Calculated properties

NiMnS4 in C2/m, #12, free-standing 2D crystal, 1 ML
functional: MS-PBEl
electron affinity: 5.58 eV

Ga4In2Te5Se in Cm, #8, free-standing 2D crystal, 1 ML
functional: mTASK
remark: doubtful
electron affinity: 2.86 eV

Rb2NiBr5 in I4mm, (100) surface, 14.9 Å film
functional: r2SCAN
electron affinity: 5.83 eV

ceria (cerium dioxide) in Fm-3m, #225, (111) facet, film 6.2 angstroms in thickness
functional: HSEsol
electron affinity: 3.67 eV
measured: CeO2 (Fm-3m): electron affinity = 4 eV (from conduction band minimum versus vacuum)